DFT results

- CaPb2SnTeS3 (space group Pm): r2SCAN reciprocal of the direction-averaged inverse hole effective mass 0.109 m0, G_VRH 21.54 GPa, VRH Young's modulus 55.16 GPa, excess enthalpy over a mechanical mixture of P2/m CaPb2SnTe4 and P2/m CaPb2SnS4 20.96 meV per atom, Poisson's ratio (Hill) 0.280, longitudinal acoustic velocity (polycrystalline average) 3.450 km/s
- Ba3SrHf2Se8 (space group Pm): MACE-MPA-0+D3(BJ) (machine-learned potential) volume per atom 32 Å3/atom
- TiPt2, (010) film, about 8 Å thick, with Ag for the outermost Pt: v2-sregTM electron work function 4.3 eV
- NaRhSe2 (space group R-3m), substitutional Cr on the Rh site (Cr_Rh), 1 out of 7: PBEsol calculated largest gap near E_F 0.536 eV, calculated energy gap between occupied and unoccupied states 0.536 eV
- Ba4Au3, (10-11) film, about 9 Å thick, with La for the outermost Ba: PBEsol average nearest-neighbour interatomic distance 3.100 angstrom, vertical distance between the top and bottom atoms 8.267 angstrom, substituent–host nearest-neighbor distance in the film 2.983 angstrom
- TiSn2S2Se4 (space group P-3m1), substitutional Sc on the Ti site (Sc_Ti), 1 out of 4: LDA (remark: doubtful: it includes the strain energy of another functional's geometry) energy of substitution -1.0 eV
- PbO2 (space group Pnma), (100) surface, 16.3 Å film: r2SCAN ionization energy 7.2 eV
- Ag3ICl2Br6 (space group C2/m): r2SCAN formation enthalpy -0.3 eV per atom
- Y6In2N (space group Fm-3m), (1 1 1) surface plane, thickness t = 22.1 Å: WC (remark: doubtful: it includes the strain energy of another functional's geometry) E_surf 1.1 J/m^2
- InAlS2 (space group C2/m), (1 1 0) surface plane, thickness t = 10.1 Å: HLE17 ionization energy 6.2 eV
- TaW2Mo (space group F-43m): HSE06 calculated bandgap energy 0.0 eV
- Ca2Pt3Sb (space group R-3m), neutral Ca on the Sb site (Ca_Sb), 24-atom supercell: r2SCAN density of states within about 0.4 eV of the Fermi energy 0.474 states/eV per atom
- NaLuSe2 (space group R-3m): HSE06 calculated bandgap energy 2.8 eV
- LiReO3 (space group R3c), (11-20) surface plane, thickness t = 10.1 Å: r2SCAN average nearest-neighbour interatomic distance 1.880 angstrom, film thickness (nucleus to nucleus) 9.890 angstrom, shortest nearest-neighbor distance 1.728 angstrom
- MnC2O6 (space group R-3), sheet, thickness 1 layer: r2SCAN+rVV10 ionization energy 8.1 eV
- WRhPtNi (space group I-4m2), neutral missing Ni atom (v_Ni), 32-atom supercell: r2SCAN density of states within about 0.4 eV of the Fermi energy 0.659 states/eV per atom